DFT results

- PaOs3B (No. 221), along: 1 1 1: r²SCAN ideal tensile strength (ITS) 32.1 GPa, elongation at peak tensile stress 20 %
- Ta19Ir18Cu3 (P4/mmm), along: 0 0 1: r²SCAN ideal tensile strength (ITS) 22.6 GPa, elongation at peak tensile stress 10 %